First-principles data

1. amorphous InGaZnO_x (In/Ga/Zn molar ratio 5/1/3), O atom (bonded to 4 In; 2.70 Å from the defect) at interstitial H (charge +1; as a hydroxyl; nearest metals Zn at 2.2 Å, Ga at 2.4 Å, In at 2.5 Å, In at 2.8 Å and In at 2.9 Å): LAK on r2SCAN geometries (remark: such values missed their lab check; a learned potential made the glass) ¹⁷O quadrupole coupling C_Q (eQV_zz/h) -1.22 MHz
2. amorphous InGaZnO₄, O atom (bonded to 2 In and 1 Ga at 1.84 to 2.12 Å), defect-free quenched configuration #8: LAK on r2SCAN geometries (remark: such values missed their lab check; a learned potential made the glass) ¹⁷O quadrupole coupling C_Q (eQV_zz/h) 4.98 MHz
3. amorphous InGaZnO_x (In/Ga/Zn molar ratio 4/2/3), O atom (bonded to 2 In, 1 Ga and 1 Zn; 2.33 Å from the defect) at an O vacancy (charge +2; the missing O was bonded to 2 In, 1 Ga and 1 Zn; nearest metals Zn at 2.0 Å, In at 2.2 Å, Ga at 2.3 Å, In at 2.6 Å and Zn at 3.1 Å): r2SCAN (remark: such values missed their lab check; a learned potential made the glass) ¹⁷O quadrupole coupling C_Q (eQV_zz/h) -2.95 MHz, electric-field-gradient (EFG) asymmetry η 0.34
4. amorphous In-Ga-O with In:Ga = 1:1, O atom (bonded to 2 In and 1 Ga at 1.79 to 2.11 Å), defect-free quenched configuration #2: r2SCAN (remark: such values missed their lab check; a learned potential made the glass) ¹⁷O quadrupole coupling C_Q (eQV_zz/h) 4.44 MHz, electric-field-gradient (EFG) asymmetry η 0.76